Calculated properties

Compound & Space group & System & Functional & Remark & Result \\
\hline
amorphous Si2N2O with surface densities of 1.7 NH2, 3.4 OH and 3.4 NH per nm² & - & Hf atom (bonded to 4 N, and to O of the surface) of intact adsorbed Hf(NMe2)4, at a coverage of 0.85/nm² & r2SCAN ΔSCF on r2SCAN+rVV10 geometries & its lab check passed, but had no case like this; one small patch, and a learned potential made the glass; the surface is metastable, as it has a lower form; its calibration, in a metal, may not carry over; less sure for a transition metal in a compound & Hf 4f7/2 core-level binding energy (CLBE, from the surface's pre-adsorption vacuum level, aligned to one measured peak) 20.27 eV \\
Na on Ta's site in amorphous Ta39Al14N47 & - & mean over sites & RPBE on r2SCAN geometries & not checked against measurements; a learned potential made the glass & substitutional defect formation energy (bulk Na and bulk Ta reservoirs) 1.35 eV \\
the reaction Zr(Cp)* → Zr* + (Cp)* on Al-terminated D023-ZrAl3(110) & - & - & rev-vdW-DF2 & this method missed its lab check & barrier height from the adsorbed reactant to the transition state 2.55 eV \\
cubic Y2O3 & Ia-3 & Si on Y's site next to a vacancy of O, charge +1, on the Y site with 6 O at 2.25 to 2.33 Å & r²SCAN & such values missed their lab check, which had only other elements & Y 3d binding energy shift relative to defect-free bulk in the initial-state approximation (single atom 5.0 Å from the defect centre) 0.55 eV \\
O vacancy near the SiO2 interface on the polar faces of 4H-SiC (model 3) & - & 1.1 Å into a-SiO2 from interface 1 (a-SiO2 on Si-face (0001) 4H-SiC), 2 Si neighbors & HSE06 & one site in one model; shallow levels aren't counted & favoured charge state with the Fermi energy at the 4H-SiC VBM 2 e; stable charge state for EF at the 4H-SiC conduction band minimum 0.00 e \\
NO adsorbed on Ru(0001) precovered with 1.3 dmbd per nm² & - & 1.59 nm² cell, dmbd: 2,3-dimethylbutadiene & r2SCAN+rVV10//rev-vdW-DF2 & the same calculation in rev-vdW-DF2 missed its lab check on clean surfaces; the clean surface's cell may differ in width & change in adsorbate binding energy from the clean surface (positive = weakened, negative = strengthened) -0.13 eV \\
TiTaN2 & I41/amd & Pt_{Ti}, atomically ordered alloy & r²SCAN & not checked against measurements & defect formation energy of dissolved Pt, chemical potentials fixed by bulk Pt and bulk Ti 5.91 eV \\
aluminum vacancy near the interface of (0001)-oriented Al0.25Ga0.75N with Al2O3 & - & 4.1 Å inside Al0.25Ga0.75N from its N-polar (000-1) interface with Al2O3 (interface 2), bonded to 4 N & TASK & one site in one model; shallow levels aren't counted; the defect moves or rebonds away from this site & stable charge state at the VBM of Al0.25Ga0.75N 3 e; stable defect charge state at EF = EC of Al0.25Ga0.75N -3 e \\
a rearranged form of fluorinated monoclinic HfO2(-111), with F, after adsorbing 6.1 HF per nm² & - & 1.31 nm² cell & HSE06//r2SCAN+rVV10 & a rebuilt layer, which a real surface needn't reach & energy of the highest occupied electronic state in the slab's upper half, with the vacuum level at zero -9.45 eV; LUMO level of the upper half of the slab relative to vacuum -2.60 eV \\
(010)-oriented YF3 surface & - & ligand transfer F* + Sn(acac)2 → acac* + SnF(acac), which hands acac to a top Y atom (originally bonded to 8 F), 1.66 nm^2 surface supercell & r2SCAN+rVV10 & this method missed its lab check on barriers; a lower path may exist & activation barrier from an intermediate 0.43 eV; saddle-point energy relative to the separated reactants -1.03 eV; ETS − E_products(ads) 0.48 eV \\
gas-phase reaction Cr(CO)5(NMe3) → Cr(CO)4(NMe3) + CO & - & - & a collision-limit estimate on CCSD(T)//PBE0-D3(BJ) & not checked against measurements; the program warned about an electronic state & log10 of the upper-bound first-order rate constant (s⁻¹) in the high-pressure limit at 200 °C 2.5; log10 of the upper-bound first-order rate constant (s⁻¹) in the high-pressure limit at 300 °C 5.2; log10 of the upper-bound first-order rate constant (s⁻¹) in the high-pressure limit at 400 °C 7.0 \\
fully OH-capped 4H-SiC(0001) surface, one OH per topmost Si & - & ordered monolayer of the aminosilane C10H17NSi (O-H* + R-SiMe2(NMe2) → O-SiMe2R* + HNMe2, R = phenyl), surface density 3.05 molecules per nm², 2 in each cell & r2SCAN+rVV10 on rev-vdW-DF2 geometries & not checked against measurements; on the hexagonally stacked one of this polytype's two terraces & reaction energy per molecule relative to the uncoated surface and gas-phase molecules (negative = favorable) -0.11 eV \\
CH3OH* on Mo(321) at an acac precoverage of 1.8 nm⁻² & - & 1.67 nm² cell, acac: acetylacetonate & r2SCAN+rVV10//rev-vdW-DF2 & the same calculation in rev-vdW-DF2 missed its lab check on clean surfaces; the layer has a lower arrangement that the search missed & ΔE_ads (negative for stable adsorption) -1.24 eV \\
adsorbate-free Pt(111) & - & Zn atom (in C2H5Zn; bonded to C, and to 3 Pt of the surface) of the adsorbed product of the step ZnEt2 → ZnEt* + Et*, at a coverage of 0.94/nm² & PBEsol ΔSCF on r2SCAN+rVV10 geometries & not checked against measurements; the program warned about the relaxation's electronic state; the product may have lower forms & work-function-corrected Zn 2p3/2 core-level shift relative to Zn bonded to 2 C in gaseous ZnEt2 (adsorbate-free surface Φ added) -1.89 eV \\
the aqueous cleavage of the Si-Ge bond of SiH2(GeH3)-GeH3 (a cluster model of SiGe) by water & - & 1 further explicit water, in pure water, an alternative to the lowest path found, direct path with no adduct & ωB97M-V/SMD//B3LYP-D4 & this method missed its lab check; ωB97M-V's barriers for Ge and SiGe are far above those from measured etch rates & effective activation Gibbs energy at 25 °C (maximum rise above the lowest preceding minimum, reactants included) 148.3 kJ/mol \\
ordered Mg0.125Zn0.875Se & F-43m & As_{i}, atomically ordered alloy & DD-RSH-CAM & a lower state may be missing; a charge may not be stable; this method missed its lab check on levels & zero-phonon line for hole capture in charge state 0 1.89 eV; E_rel (h⁺ capture at q = 0) 1.07 eV; emission peak energy for radiative hole capture in charge state 0 0.82 eV; emission linewidth at 300 K for hole capture by the 0 charge state 0.56 eV \\
the reaction Hf(HN(CH3)2)(N(CH3)2)(NH2)* → Hf(N(CH3)2)(NH2)* + HN(CH3)2* on Hf/N-terminated HfN(100) & - & - & harmonic transition-state theory on r2SCAN+rVV10//rev-vdW-DF2 & the same calculation in rev-vdW-DF2 missed its lab check on barriers; the barrier may be too low, as DFT didn't follow the whole path & lg(k_fwd/s⁻¹) at 200 °C 6.1; lg(k_fwd/s⁻¹) at 300 °C 7.3; lg(k_fwd/s⁻¹) at 400 °C 8.2; log10 of the reverse rate coefficient in s⁻¹ per surface site at 300 °C, for unit coverages of the reacting species 6.5 \\
bare monoclinic ZrO2(-111) & - & ordered monolayer of the phosphonic acid C11H23O3P (R-PO(OH)2 → RPO3H* + H*, R = undec-10-enyl, H* on a surface anion), 2.25 molecules per nm², 1 per cell & BEEF-vdW on rev-vdW-DF2 geometries & this kind of calculation missed its lab check; such changes were mostly too negative; protons moved, so the layer isn't quite the equation's product & ΔWF upon coating (vacuum-level offset, band bending not included) -0.78 eV \\
amorphous HfO2 on amorphous In3GaZn2O8 & - & Zn atom (bonded to 3 O at 1.86 to 1.92 Å; 1.3 Å from the defect's centre; 1.5 Å into the amorphous In3GaZn2O8 from the interface) at an O vacancy with added 2 H (charge +4; 0.3 Å into the amorphous In3GaZn2O8 from the interface) in a stack & r2SCAN ΔSCF on HSE06 geometries & atoms' shifts narrowly missed their lab check; one small model of the interface; includes a wider rearrangement of the stack; the passivant doesn't stay bonded at the defect & ΔBE (Zn 2p, same atom, with defect minus without) 1.80 eV \\
amorphous Ga-Zn oxide (Ga:Zn = 1:1) & - & O atom (bonded to 1 Ga and 2 Zn; 3.72 Å from the defect) at an O vacancy holding one H (charge -1; as H on metal; the missing O was bonded to 1 Ga and 3 Zn; nearest metals Zn at 1.7 Å, Ga at 1.7 Å, Zn at 1.8 Å, Zn at 2.1 Å and Zn at 3.7 Å) & r²SCAN & not checked against measurements; a learned potential made the glass; it may ionize in a larger cell; metals trap two of the electrons; without the cell's charged background, about 0.2 eV higher per unit of positive charge; with the core hole its sign may differ & ΔEB(O 1s, initial state) with respect to the pristine-film O average -0.21 eV; initial-state contribution to the O 1s binding energy shift, referenced to the same atom with no defect present -0.11 eV \\
the reaction SiHCl3* → SiHCl2* + Cl* on Si-terminated Mo3Si(110) precovered with 3.7 PF3 per nm² & - & 1.35 nm² cell & harmonic transition-state theory on RPBE//rev-vdW-DF2 & a lower path, on which other bonds change too, may exist & log10 of the reverse rate coefficient in s⁻¹ per surface site at 300 °C, for unit coverages of the reacting species 5.0 \\
Rh(100) with adsorbed NH3 & - & - & RPBE//rev-vdW-DF2 & the same calculation in rev-vdW-DF2 missed its lab check on binding energies & adsorption Gibbs free energy ΔG_ads(T, p) at T = 200 °C and p = 10 Pa, harmonic approximation 0.45 eV; adsorption Gibbs free energy ΔG_ads(T, p) at T = 300 °C and p = 10 Pa, harmonic approximation 0.66 eV; adsorption Gibbs free energy ΔG_ads(T, p) at T = 400 °C and p = 10 Pa, harmonic approximation 0.87 eV \\
TaN (tantalum mononitride) & P-6m2 & freestanding 1.3-nm-thick (0001)-oriented thin film, ordered array of 6.7 oxygen adatoms per nm² on the upper face of 9 atomic layers ending in tantalum on both sides & PBEsol on rescaled r2SCAN geometries & not checked against measurements & E_ads per O atom (vs. ½ O2, negative = exothermic, ZPE excluded) -5.55 eV \\
bare Al(111) & - & O atom (in C12H10Co2O6; bonded to C; one of 4 alike) of reacted dicobalt hexacarbonyl tert-butylacetylene (rearranged), coverage 0.91 per nm² & RPBE ΔSCF on r2SCAN+rVV10 geometries & its lab check passed, but had no case like this; other products may be lower & BE(O 1s) relative to the Fermi edge with single-line experimental calibration 532.83 eV \\